Simulation summary

ZnInGaO₄ [R3m, No. 160], substitutional Ce impurity at the Ga site (Ce_Ga), ordered approximant, net defect charge +1 e, 1×10²⁶ defects/m³, e-ph scattering omitted by r²SCAN + T-matrix and Boltzmann transport (remark: this method missed its lab check on dopants that give free carriers; the defect's scattering is probably a little low; the real, disordered material conducts heat much less well) -> mean phonon-defect scattering rate from the force-constant change alone (0.5 THz) 0.013 ns⁻¹, mean phonon-defect scattering rate from the force-constant change alone (1 THz) 0.21 ns⁻¹, mean phonon-defect scattering rate from the force-constant change alone (1.5 THz) 1.3 ns⁻¹, mean phonon-defect scattering rate from the force-constant change alone (2 THz) 11 ns⁻¹, mean phonon-defect scattering rate from the force-constant change alone (3 THz) 63 ns⁻¹, mean phonon-defect scattering rate from the force-constant change alone (4 THz) 49 ns⁻¹
a Si dangling bond (backed by two C and one N) with added Cl near the interface of nitrided SiO2 on 4H-SiC(11-20), 0.7 Å into the 4H-SiC from interface 1 by HISS (remark: one site in one model; the site was built around H, so may be tight; a lower structure may be missing; includes a wider rearrangement of the stack; not checked against measurements) -> passivation reaction energy (negative if exothermic) exchanging atoms with Cl2 molecules (Fermi level at mid-gap of 4H-SiC) -3.65 eV, passivation reaction energy (negative if exothermic) from HCl, releasing 1/2 H2 (Fermi level at mid-gap of 4H-SiC) -2.63 eV
wurtzite BeO, substitutional Nb impurity at the Be site (Nb_Be) by r²SCAN (remark: may be far off, from a poor partition) -> Bader charge of the Nb atom (defect charge +3) 2.79 e, Bader charge of the Nb atom (defect charge +2) 2.40 e, Bader charge of the Nb atom (defect charge +1) 1.94 e, Bader charge of the Nb atom (defect charge -1) 0.86 e, Bader charge of the Nb atom (defect charge -2) 0.23 e, Bader charge of the Nb atom (defect charge -3) -0.49 e
additional C atom in a-Ta₇₅Si₂₅, mean of per-cell values, not corrected for tunneling by PBEsol + harmonic transition-state theory on rescaled r²SCAN geometries and vibrations (remark: not checked against measurements; the glass itself settled at a site, which makes this unsure; a most stable site has a host atom moved to another place, and a lower one may have been missed; for H in metallic glasses such barriers are mostly above the measured ones; a learned potential made the glass; may be off by several orders of magnitude) -> log10 of the diffusivity in m²/s (25 °C) -50.0, log10 of the diffusivity in m²/s (100 °C) -41.2, log10 of the diffusivity in m²/s (400 °C) -25.7
hydroxylated m-ZrO₂(001) at a bridging OH coverage of 7.5 nm⁻², O atom (in C5H7O2; bonded to C; accepting 2 H bonds from O) of reacted acetylacetone (enol) (split into C5H7O2 (on Zr) and H (on O)), surface concentration Γ = 0.93 nm⁻² by r²SCAN+rVV10 (remark: other products may be lower) -> bond length O-C 1.26 Å, shortest hydrogen-bond length from H to its acceptor (accepted from O) 1.60 Å, height above the adsorbate-free surface's top heavy atom 2.1 Å
α-Ga2O3 (R-3c) with Sn on 1.56% of the Ga sites (6.5×10²⁰ cm⁻³), periodic array of neutral dopants, at the undoped r2SCAN lattice, no spin-orbit coupling by TASK on r²SCAN geometries (remark: not checked against measurements) -> number of free electrons per dopant 1
a free-standing (010) film of 5 cation layers cut from monoclinic (P21/c) HfO2, bare by one-shot HSE06 on r²SCAN+rVV10 orbitals and geometries (remark: this method missed its lab check; the k-mesh can miss a band edge) -> ionisation energy (from the bulk band edge, mean of both faces) 8.97 eV
SiC [P6₃mc, No. 186], interstitial O at the core of the basal 90° Shockley partial dislocation with Si core atoms, 4H polytype, Burgers vector 1/3⟨1-100⟩, line along ⟨11-20⟩, glide plane (0001), core structure: glide set, with the single-period reconstruction, one defect per 12.3 Å of line by HSE06 on r²SCAN geometries (remark: the same calculation in r2SCAN missed its lab check in Si; the clean core has a lower form, which was corrected for) -> binding energy to the dislocation (positive if they attract, Fermi level 0.76 eV above the valence band) 3.86 eV, binding energy to the dislocation (positive if they attract, Fermi level 2.61 eV above the valence band) 3.37 eV
hydroxylated wurtzite ZnO(0001), with 5.6 bridging OH per nm², surface Zn atom (bonded to 3 O, and to N of the adsorbate; 1.4 Å below the adsorbate-free surface's top heavy atom; one of 2 alike) beside intact adsorbed N2H4, coverage 0.92 per nm² by HSE06 ΔSCF on r²SCAN+rVV10 geometries (remark: the slab has an unscreened polarization field; the slab's own field lowers the top's lines by roughly 0.2 eV against the substrate's; its calibration, in a metal, may not carry over; a bond of the surface opens) -> core-level Zn 2p3/2 binding energy (from the vacuum level of the adsorbate-free surface, calibrated to one measured line) 1024.52 eV
slab model of the monoclinic ZrO₂ (111) surface (P21/c, free-standing, 6 cation layers), bare, 1 Ge_Zr per 49 Å² cell, dopants in the surface cation layer by PBEsol on r²SCAN+rVV10 geometries (remark: the same calculation in r2SCAN+rVV10 missed its lab check; includes a lasting rearrangement of the host) -> segregation energy from the film's middle (negative if favorable) -0.774 eV per Ge
oxygen outdiffusion at silicon-terminated tetragonal WSi₂(112), 1.2 O/nm², most stable site at 2.15–4.3 Å depth → most stable site at depth ≤ 2.15 Å by r²SCAN+rVV10 on rescaled rev-vdW-DF2 geometries (remark: not checked against measurements; not the effective barrier, as the route passes a lower minimum that would trap the atom) -> energy of the saddle point relative to the starting site (without zero-point energy) 0.33 eV
transition state of the gas-phase ligand exchange Rh(acac)(cod) + SiH(CH3)3 → RhH(cod) + Si(CH3)3(OC(CH3)(CHC(CH3)(O))), singlet path; acac: acetylacetonate, cod: 1,5-cyclooctadiene by ωB97X-D3(BJ) -> Si-O distance (forming bond) 2.12 Å, Si-O Mayer bond order (forming bond) 0.42
an adatom of F on free-standing monolayer WS2 (2H) under 2% biaxial compression by dielectric-dependent range-separated hybrid r²SCAN -> highest stable charge 1 e, lowest stable charge -1 e
oxidation of the Ge–Si bond in Ge(SiH₃)₂(OH)-SiH₃ (a cluster model of SiGe) by aqueous H₂O₂ in the presence of F⁻, +3 explicit H2O, [preassociated etchant] = 1 M, stepwise oxidation by ωB97M-V/C-PCM//B3LYP-D4 (remark: this method missed its lab check) -> Gibbs energy of the fourth intermediate relative to the separated reactants (with the bond broken and nothing in its place, 25 °C) 23.7 kJ/mol, Gibbs energy of the fifth transition state relative to the separated reactants (Ge-O forms, O-O breaks and 3 H transfers, 25 °C) 58.2 kJ/mol, Gibbs energy of the product complex relative to the separated reactants (25 °C) -424.8 kJ/mol
Mo at a Σ = 5 (001) twist boundary in fcc Ir, one segregated atom for every 0.74 nm² of boundary by r²SCAN (remark: only its sign was checked against measurements) -> Rice-Wang change in the work of separation per solute atom (negative if embrittling) (solute at its most stable site on either fracture surface) -0.13 eV, change in the work of separation per area (solute at its most stable site on either fracture surface) -0.03 J/m²
wurtzite Al₀.₆₇Sc₀.₃₃N(0001) film sandwiched between Rh-terminated RhAl(001) electrodes under short-circuit conditions, 8 cation planes thick, ordered alloy with zigzag chains of the rarer cation, CsCl-type RhAl strained to fit the film, abrupt single-domain model, polarized from bottom to top, with one N moved from the film's outermost layer into the electrode at the top interface, one per 83 Å², neutral cell, planes counted from the interface that the polarization points away from by r²SCAN+rVV10 (remark: not checked against measurements; the electrode is strained by up to 5.3%) -> out-of-plane polar cation-anion offset in cation plane 7 0.47 Å, out-of-plane polar cation-anion offset in cation plane 8 0.56 Å